NbLaPb2O6 (space group C2/m, #12) (+0.5% equibiaxial strain in (010)) was studied in GGA-PBE, where its strain-induced change in total energy equals 0.275 meV/atom and its mean in-plane stress σ∥ (positive = tensile) equals 0.776 GPa.
ordered Sn0.125Ge0.125Si0.75 (space group R3m, #160) (+2.4% equibiaxial strain in (0001)) was studied in B3PW91 (remark: doubtful: the step to a band edge, which was taken from another method's bands, may not hold here), where its calculated electronic band gap equals 0.9 eV.
Within MACE-MPA-0 (machine-learned potential), Ni3IrTi4 (space group P4/mmm, #123) (remark: without LO-TO splitting) is found to have a top zone-centre optical mode of 285 1/cm.
LiNaSb2Se4 (space group Pmm2, #25) (uniaxial [001] strain of +2%, laterally clamped) was studied in GGA-PBE, where its electron band mass equals 0.06 m_0.
Within PBE+D3(BJ), AlMgSe2I (space group P2/m, #10) is found to have a directional harmonic mean hole mass ⟨1/mh*⟩⁻¹ of 0.733 m_0.
Within GGA-PBEsol, Ca5OSe4 (space group I4/mmm, #139) (pressurized to 8 GPa) is found to have a ΔV/V of -10.98 %.
PtTiRb4Br12 (space group P-3m1, #164) (-1.6% equibiaxial strain in (0001)) was studied in GGA-PBEsol, where its electron band mass equals 0.70 m_0.
Al2YN3 (space group P3m1, #156) was studied in SCAN, where its calculated electronic band gap equals 2.7 eV.
AlB3N3Sb (space group Imm2) was studied in MS2, where its calculated electronic band gap equals 0.8 eV.
SnGeSi2O8 (space group Imm2) was studied in LDA, where its directional harmonic mean hole mass ⟨1/mh*⟩⁻¹ equals 1.317 m_0.
Mn5PbSeTe5 (space group P3m1, #156) was studied in GGA-PBE, where its magnetization M equals 2.1 μB/atom.
Measurements on W (Im-3m) find a bulk modulus of 300 GPa (single crystal, from elastic constants). Within CHGNet 0.3.0 (machine-learned potential), W is found to have a bulk modulus of 264 GPa.